Computed values

| crystal | symmetry | measured | functional | result |
|---|---|---|---|---|
| Sn2CdO5 | No. 63 | - | DFT-HSE06 | theoretical band gap 2.1 eV |
| hafnium pentatelluride | No. 11 | HfTe5 (Cmcm): density = 6.806 g/cm³ (298 K, pycnometry) | vdW-DF3-opt2 | theoretical density 6.20 g/cm^3; decomposition energy ΔE_d (compound minus competing phases) 33 meV per atom; total density of states (TDOS) at E_F 0.10 per eV per atom |